Calculated properties

[GGA-PBE] tantalum zinc germanide Ta2ZnGe (Pmmm, #47): unit-cell parameter a = 2.858 Å, unit cell dimension b = 4.042 Å, unit-cell edge length c = 5.703 Å, calculated density = 12.60 g cm⁻³, average nearest-neighbor distance ⟨dNN⟩ = 2.852 Å
[GGA-PBEsol] ferroelectric LiNbO3 (R3c), +2% uniaxial strain along [11-20]: unit-cell parameter a = 5.143 Å, unit-cell edge length c = 13.75 Å, calculated density = 4.621 g cm⁻³, average nearest-neighbor distance ⟨dNN⟩ = 1.919 Å, shortest Nb–neighbor distance in the first coordination shell = 1.876 Å, longest Nb bond length in the first coordination shell = 2.137 Å; vs expt.: unstrained LiNbO3 (R3c): density 4.6 g/cm³; unstrained LiNbO3 (trigonal, R3c): a = 5.148 Å (single crystal)